First-principles data

| crystal | system | method | remark | result |
|---|---|---|---|---|
| bare Mo(110) | ordered monolayer of the phosphonic acid C7H9O3P (R-PO(OH)2 → RPO3H* + ½ H2, R = benzyl) | BEEF-vdW on rev-vdW-DF2 geometries | not checked against measurements; a small difference, which magnifies errors | reaction energy per added molecule (on going from 3.58 to 4.09 per nm², negative if favourable) -3.5 eV; reaction energy per added molecule (on going from 4.09 to 4.77 per nm², negative if favourable) -0.3 eV |
| bare Rh(111) | ordered monolayer of the phosphonic acid C11H23O3P (R-PO(OH)2 → RPO3H* + ½ H2, R = undec-10-enyl) | BEEF-vdW on rev-vdW-DF2 geometries | not checked against measurements; a small difference, which magnifies errors | reaction energy per added molecule (on going from 3.22 to 4.02 per nm², negative if favourable) -0.6 eV; reaction energy per added molecule (on going from 4.02 to 4.60 per nm², negative if favourable) -2.3 eV |
| unmodified nickel (111) | ordered monolayer of the phosphonic acid C18H39O3P (R-PO(OH)2 → RPO3H* + ½ H2, R = octadecyl) | optB88-vdW on rev-vdW-DF2 geometries | not checked against measurements; a small difference, which magnifies errors | reaction energy per added molecule (on going from 3.21 to 3.85 per nm², negative if favourable) -3.2 eV; reaction energy per added molecule (on going from 3.85 to 4.81 per nm², negative if favourable) -3.8 eV |
| unmodified titanium (0001) | ordered monolayer of the carboxylic acid C9H18O2 (R-COOH → RCOO* + ½ H2, R = octyl) | r2SCAN+rVV10 on rev-vdW-DF2 geometries | not checked against measurements; r2SCAN+rVV10's magnetism here may be an artefact; a small difference, which magnifies errors; at one density or more, a carboxylate has bent over, and binds through its carbon too; at one density or more, without spin, though the layer may be magnetic | reaction energy per added molecule (on going from 3.85 to 4.49 per nm², negative if favourable) -6.0 eV; reaction energy per added molecule (on going from 4.49 to 5.39 per nm², negative if favourable) -3.7 eV |
| bare (001)-oriented monoclinic HfO2 surface | ordered monolayer of the thiol C6H5F9S (R-SH → RS* + H*, R = 1H,1H,2H,2H-perfluorohexyl, H* on a surface anion) | BEEF-vdW on rev-vdW-DF2 geometries | not checked against measurements; the surface may rebuild to a lower form; a small difference, which magnifies errors | reaction energy per added molecule (on going from 2.53 to 3.79 per nm², negative if favourable) -1.1 eV |
| bare tetragonal SrTiO3(001), SrO-ended | ordered monolayer of the alcohol C10H5F17O (R-OH → RO* + H*, R = 1H,1H,2H,2H-perfluorodecyl, H* on a surface anion) | optB88-vdW on rev-vdW-DF2 geometries | not checked against measurements; a small difference, which magnifies errors | reaction energy per added molecule (on going from 1.65 to 2.20 per nm², negative if favourable) -2.2 eV; reaction energy per added molecule (on going from 2.20 to 3.30 per nm², negative if favourable) -2.3 eV |
| unmodified platinum (111) | ordered monolayer of C6H6O (R-OH → RO* + ½ H2, R = phenyl) | BEEF-vdW on rev-vdW-DF2 geometries | not checked against measurements; a small difference, which magnifies errors | reaction energy per added molecule (on going from 3.75 to 4.28 per nm², negative if favourable) 1.5 eV; reaction energy per added molecule (on going from 4.28 to 5.00 per nm², negative if favourable) 1.4 eV |
| bare β-Ga2O3(010) | ordered monolayer of the thiol C6H6S (R-SH → RS* + H*, R = phenyl, H* on a surface anion) | BEEF-vdW on rev-vdW-DF2 geometries | not checked against measurements; the uncoated surface has a lower, rebuilt form; a small difference, which magnifies errors | reaction energy per added molecule (on going from 1.46 to 2.91 per nm², negative if favourable) -1.7 eV; reaction energy per added molecule (on going from 2.91 to 4.37 per nm², negative if favourable) -0.8 eV |
| 4H-SiC(0001):OH, with a 1:1 ratio of OH to top-layer Si atoms | ordered monolayer of the aminosilane C16H21NSi (O-H* + R-SiMe2(NMe2) → O-SiMe2R* + HNMe2, R = biphenyl-4-yl) | BEEF-vdW on rev-vdW-DF2 geometries | not checked against measurements; on the hexagonally stacked one of this polytype's two terraces; a small difference, which magnifies errors; at one density or more, the reference surface relaxed to a lower form | reaction energy per added molecule (on going from 2.04 to 2.44 per nm², negative if favourable) 2.3 eV |
| bare Co(0001) | ordered monolayer of the phosphonic acid C18H39O3P (R-PO(OH)2 → RPO3H* + ½ H2, R = octadecyl) | optB88-vdW on rev-vdW-DF2 geometries | not checked against measurements; a small difference, which magnifies errors | reaction energy per added molecule (on going from 3.17 to 3.81 per nm², negative if favourable) -3.5 eV; reaction energy per added molecule (on going from 3.81 to 4.76 per nm², negative if favourable) -4.3 eV |
| anatase-type TiO2 with a clean exposed (101) plane | ordered monolayer of C6H6O (R-OH → RO* + H*, R = phenyl, H* on a surface anion) | BEEF-vdW on rev-vdW-DF2 geometries | not checked against measurements; a small difference, which magnifies errors | reaction energy per added molecule (on going from 2.58 to 3.45 per nm², negative if favourable) -1.1 eV; reaction energy per added molecule (on going from 3.45 to 5.17 per nm², negative if favourable) 0.0 eV |
| pristine RuO2(110) | ordered monolayer of the thiol C4H10S (R-SH → RS* + H*, R = butyl, H* on a surface anion) | optB88-vdW on rev-vdW-DF2 geometries | not checked against measurements; r2SCAN+rVV10's magnetism here may be an artefact; a small difference, which magnifies errors; at one density or more, without spin, though the layer may be magnetic | reaction energy per added molecule (on going from 2.55 to 3.40 per nm², negative if favourable) -1.6 eV; reaction energy per added molecule (on going from 3.40 to 5.10 per nm², negative if favourable) -1.8 eV |
| unmodified ruthenium (0001) | ordered monolayer of the amine C6H7N (R-NH2 → RNH2*, R = phenyl) | optB88-vdW on rev-vdW-DF2 geometries | not checked against measurements; a small difference, which magnifies errors; at one density or more, not every molecule is bonded to the surface | reaction energy per added molecule (on going from 3.97 to 4.54 per nm², negative if favourable) -0.5 eV |
| pristine TiN(100) | ordered monolayer of the thiol C6H5F9S (R-SH → RS* + ½ H2, R = 1H,1H,2H,2H-perfluorohexyl) | optB88-vdW on rev-vdW-DF2 geometries | not checked against measurements; a small difference, which magnifies errors | reaction energy per added molecule (on going from 2.80 to 3.20 per nm², negative if favourable) -2.0 eV; reaction energy per added molecule (on going from 3.20 to 3.74 per nm², negative if favourable) -1.7 eV |
| unmodified rhenium (0001) | ordered monolayer of the thiol C4H10S (R-SH → RS* + ½ H2, R = butyl) | BEEF-vdW on rev-vdW-DF2 geometries | not checked against measurements; a small difference, which magnifies errors | reaction energy per added molecule (on going from 3.81 to 4.36 per nm², negative if favourable) -1.6 eV; reaction energy per added molecule (on going from 4.36 to 5.08 per nm², negative if favourable) -1.8 eV |
| pristine RuAl(110) | ordered monolayer of the carboxylic acid C11H5F17O2 (R-COOH → RCOO* + ½ H2, R = 1H,1H,2H,2H-perfluorodecyl) | rev-vdW-DF2 | not checked against measurements; r2SCAN+rVV10's magnetism here may be an artefact; a small difference, which magnifies errors | reaction energy per added molecule (on going from 2.28 to 2.66 per nm², negative if favourable) -2.6 eV; reaction energy per added molecule (on going from 2.66 to 3.19 per nm², negative if favourable) -1.6 eV |